First-principles data

[SCAN] HfZr2 [P-6m2]: density of states within about 0.2 eV of the Fermi energy = 0.951 states/eV per atom, mean magnitude of the group velocity on the Fermi surface = 3.346 10⁵ m/s
[LAK] L12 VPt3, ε_[111] = +1%, uniaxial: density of states within about 0.2 eV of the Fermi energy = 0.823 states/eV per atom, spin polarization P close to the Fermi level = 42.83 %, largest on-site spin moment = 1.744 Bohr magnetons, E_strained − E_unstrained = 1.299 meV/atom, applied uniaxial stress (σ > 0 for tension) = 2.860 GPa [experimental value: unstrained VPt3 (phase not stated): ordered moment = 1 μB (for V, 1.7 K, atomically ordered)]
[vdW-DF-cx] NiAl3 [Cmcm]: density of states within about 0.2 eV of the Fermi energy = 0.278 states/eV per atom
[rev-vdW-DF2] Pt7Cu [Fm-3m]: density of states within about 0.2 eV of the Fermi energy = 1.230 states/eV per atom
[DFT (r2SCAN)] Sc2S [P-3m1], +2.4% uniaxial strain along [1-100]: density of states within about 0.2 eV of the Fermi energy = 1.006 states/eV per atom, mean magnitude of the group velocity on the Fermi surface = 2.417 10⁵ m/s, E_strained − E_unstrained = 3.866 meV/atom, applied uniaxial stress (σ > 0 for tension) = 2.514 GPa
[DFT (LDA)] MgZr3N [Pmmm], ε_[100] = -2.4%, uniaxial: density of states within about 0.2 eV of the Fermi energy = 0.669 states/eV per atom
[r²SCAN+SOC] Pd2CuSn4 [R-3m], at a pressure of 1 GPa: density of states within about 0.2 eV of the Fermi energy = 0.344 states/eV per atom
[r²SCAN+SOC] LaRh2GaGe [I4mm]: density of states within about 0.2 eV of the Fermi energy = 0.471 states/eV per atom
[r²SCAN+SOC] dihafnium sulfide (Hf2S) [P6_3/mmc]: density of states within about 0.2 eV of the Fermi energy = 0.437 states/eV per atom
[DFT (PBEsol)] Ir5Pt [P4/mmm]: density of states within about 0.2 eV of the Fermi energy = 1.002 states/eV per atom, polycrystalline shear modulus in the Voigt-Reuss-Hill approximation = 199.9 GPa, E_VRH = 507.5 GPa, C11 = 666.4 GPa, C12 = 185.7 GPa, C13 = 256.3 GPa
[SCAN] AlGeS2 [R-3m], same cell size and shape as AlSnS2 (remark: doubtful: the average over energy may be far from the value at the Fermi level itself, and can even change the other way): density of states within about 0.2 eV of the Fermi energy = 0.333 states/eV per atom
[r²SCAN+rVV10] CoPtGe2Si2 [R-3m], same cell size and shape as CoNiGe2Si2: density of states within about 0.2 eV of the Fermi energy = 0.162 states/eV per atom
[rMS-RPBEl] Hf4NiAl [I422]: density of states within about 0.2 eV of the Fermi energy = 1.116 states/eV per atom
[LDA (VWN)] CaRh3SiGe [P-6m2]: density of states within about 0.2 eV of the Fermi energy = 0.366 states/eV per atom
[DFT (LDA)] HfSn2 [Cmcm], -2.25% biaxial strain in the (001) plane, other dimensions held: density of states within about 0.2 eV of the Fermi energy = 0.361 states/eV per atom
[DFT (r2SCAN)] C16 Zr2Ni: density of states within about 0.2 eV of the Fermi energy = 0.942 states/eV per atom